* gaseous Ru(Me-amd)2(CO)2⁺, doublet, cation of: dicarbonylbis(N,N'-dimethylacetamidinato)ruthenium: ωB97X-D3(BJ) widest angle at ruthenium between Ru–C and Ru–N bonds 167 °, smallest N–Ru–N bond angle 62 °, max. bond angle N-Ru-N 156 °
* rearranged form of bare monoclinic HfO2(001), recoil ejection of Hf from the surface, outward normal impulse on the hafnium atom, bound to the surface via 5 oxygen neighbors and recessed 0.92 Å from the highest atom, 1.06 nm² simulation cell at 0 K: r²SCAN molecular dynamics (remark: not checked against measurements; may be off, as the trajectory didn't conserve energy well) estimated residual outward kinetic energy of HfO2 after escape, for a recoil energy of 15.09 eV 0.81 eV
* reaction Ti(N(CH3)2)2* + H* → Ti(N(CH3)2)* + HN(CH3)2* on Al-terminated γ-TiAl(110): RPBE//rev-vdW-DF2 (remark: may include the slab's own magnetism; the saddle is only one stage's, and another may be higher; DFT didn't follow the whole path) ETS − EIS, with the reactants adsorbed separately as the initial state 1.49 eV
* gas-phase dissociative electron attachment e⁻ + GeH3(OMe) → GeH3⁻ + OCH3: r²SCAN-D4//ωB97X-D3(BJ) (remark: not checked against measurements) thermochemical threshold Eth(0 K) 1.85 eV
* Ge, interstitial H atom, exp. lattice, q = -1, C3v: HSE06 (remark: the cell may be too small) d(H–Ge) at the defect (64-atom host supercell, 1 k-point) 1.658 Å
* La10Si8O3 (P6/mmm, hexagonal), relaxed using the r2SCAN functional: PBEsol + Boltzmann transport with a constant mean free path (remark: the same calculation in r2SCAN missed its lab check) effective carrier density derived from the magnitude of the averaged Hall coefficient at 295 K 6.09 ×10²² cm⁻³, ratio of Hall mobility to mean free path (in nm) at 295 K 0.312 cm²/Vs
* pristine surface of amorphous InGaZnO4, C atom (bonded to 2 H, N and C) of intact adsorbed (3-dimethylaminopropyl)dimethylindium, coverage = 0.86/nm2: r²SCAN ΔSCF on r²SCAN+rVV10 geometries (remark: its lab check passed, but had no case like this; one small patch, and a learned potential made the glass; partly dissociated, with a bond stretched by over 18%; at best metastable, as a reacted form is lower) C 1s core-electron binding energy (CEBE) from the adsorbate-free substrate's vacuum level on a scale anchored to one measured line 292.29 eV
* gaseous Se(OH): PBE0-D3(BJ) μ 1.38 D, E(HOMO) -6.61 eV, computed HOMO/LUMO gap, ΔEH-L 2.92 eV, ZPE correction to the electronic energy 33.9 kJ/mol, standard absolute molar entropy, 298 K 252 J/(mol K), harmonic wavenumber of the strongest infrared band 3846 1/cm